RPBE run on tetragonal ordered Al0.75In0.25 [I4/mmm], ε_biax = -2% in the (001) plane finished: electronic DOS in a window of about ±0.2 eV centered on the Fermi energy = 0.446 states/eV per atom
LDA run on Ga5Al3Se8 [P3m1] finished: E_form = -0.61 eV per atom
PBEsol run on orthorhombic Ag5PS4I2 [Amm2], +2% biaxial (001) strain at constant perpendicular cell length finished: mean nearest-neighbor separation = 2.387 Å, shortest I–neighbor distance in the first coordination shell = 2.846 Å, maximum distance from I to its first-shell neighbors = 3.164 Å
PBEsol run on MgFe2O4 [I41/amd], +2.4% biaxial strain in the (100) plane finished: c-axis length = 8.814 Å, calculated density = 4.377 g cm⁻³, mean nearest-neighbor separation = 1.991 Å, shortest Fe–neighbor distance in the first coordination shell = 1.989 Å, maximum distance from Fe to its first-shell neighbors = 2.094 Å, strain perpendicular to the (100) plane = -2.134 % [experiment: unstrained MgFe2O4 (cubic, Fd-3m): density = 4.5 g/cm³]
PBE run on orthorhombic PtCu2Al3 [Fmm2] finished: electronic DOS in a window of about ±0.2 eV centered on the Fermi energy = 0.348 states/eV per atom
SevenNet-0 (machine-learned potential) run on trigonal TiVMoN3 [P3m1] finished: min. optical phonon freq. at Γ (imag. as negative) = 80.08 cm^-1
LDA run on Cd2VAsO7 [C2/m], C2/m order with 0% unlike pairs finished: E_form = -1.81 eV per atom
HSEsol run on W2Se3Te [Pmn21] finished: calculated Eg (direct) = 1.337 eV
SevenNet-l3i5 (machine-learned potential) run on orthorhombic ordered K0.5Rb1.5NiO2 [Amm2] finished: average volume per atom = 22.9 Å³/atom
PBEsol run on rhombohedral HfSi2N4 [R3m], ε_biax = -2% in the (11-20) plane finished: calculated Eg (direct) = 2.268 eV
LDA run on trigonal VMo3STe7 [P3m1] (remark: doubtful: it includes the strain energy of another functional's geometry) finished: E_form = -0.36 eV per atom
PBEsol run on Zr4AlCd [P-6m2] finished: E_form = -0.22 eV per atom
PBE run on orthorhombic SnZrSi2O8 [Amm2], at 1.5 GPa (remark: doubtful) finished: mh* (harmonic average over directions) = 2.117 m_e
PBE run on ZrTiN2 [P4/mmm], +2.4% biaxial strain in the (001) plane, other dimensions held finished: mean nearest-neighbor separation = 2.217 Å, shortest Ti–neighbor distance in the first coordination shell = 2.217 Å, maximum distance from Ti to its first-shell neighbors = 2.281 Å
HSE06@PBE run on Cs2NaYCl6 [Fm-3m] finished: calculated band gap Eg = 6.74 eV
rigid-ion Morse (force field) run on rhombohedral ordered Mg0.5Zn0.5Si0.5Ge0.5O3 [R3], uniaxial strain ∥ [0001]: -0.5% finished: average volume per atom = 9.4 Å³/atom